According to RPBE at r2SCAN's lattice, Si on Sb's site next to a vacancy of Sb in zinc-blende GaSb (F-43m) (charge +2, Cs symmetry) has an average Si–Ga bond length (4 bonds of the defect Si, 64-site supercell, single k-point) of 2.414 Å.